Computed values

Within r²SCAN, BaLa2ZnTe5 (I4/mcm) is found to have a density of 6.14 g/cm³, an energy above competing phases of 45 meV/atom and a cohesive energy of 4.12 eV/atom.
InGaSe3 (P61) (temperature: 300) was studied in r2SCAN+rVV10, where its lattice thermal conductivity in its best direction at 300 K by the Boltzmann equation in r2SCAN equals 1.97 W/(m K), its mean lattice thermal conductivity with one isotope of each element at 300 K by the Boltzmann equation in r2SCAN equals 1.83 W/(m K), its share of the heat-carrying phonons' scattering that is by four-phonon collisions at 300 K by the Boltzmann equation in r2SCAN equals 7.0 %, its free path beyond which half of the heat is carried at 300 K by the Boltzmann equation in r2SCAN equals 73.0 nm, its lattice thermal conductivity along a at 300 K by the Boltzmann equation in r2SCAN equals 1.72 W/(m K) and its lattice thermal conductivity along b at 300 K by the Boltzmann equation in r2SCAN equals 1.72 W/(m K).
The (211) surface of B2 NiMn (Pm-3m) was studied in r²SCAN, where its surface energy equals 2.3 J/m2.
normal spinel magnesium orthostannate (temperature: 300) was studied in r²SCAN, where its lattice thermal conductivity in its best direction at 300 K by the Boltzmann equation in r2SCAN equals 28.17 W/(m K), its mean lattice thermal conductivity with one isotope of each element at 300 K by the Boltzmann equation in r2SCAN equals 29.44 W/(m K), its share of the heat-carrying phonons' scattering that is by four-phonon collisions at 300 K by the Boltzmann equation in r2SCAN equals 3.0 %, its free path beyond which half of the heat is carried at 300 K by the Boltzmann equation in r2SCAN equals 139.7 nm, its lattice thermal conductivity along a at 300 K by the Boltzmann equation in r2SCAN equals 28.17 W/(m K) and its lattice thermal conductivity along b at 300 K by the Boltzmann equation in r2SCAN equals 28.17 W/(m K).
Within HSE, ZnAl4As4Se (R3m) (temperature: 300) is found to have a lattice thermal conductivity along c at 300 K by the Boltzmann equation in HSE06 of 15.40 W/(m K).
AgPt2Ra2 (Immm) was studied in r²SCAN, where its formation energy equals -0.6 eV/atom.
cadmium pertechnetate (CdTc2O8) (P-3m1) was studied in HSE, where its mean hole mass within the layers in HSE06 equals 3.06 mₑ.
Within r²SCAN, Ga2BeGeN4 (I-42m) is found to have a magnetic moment of 0.0 μB/atom.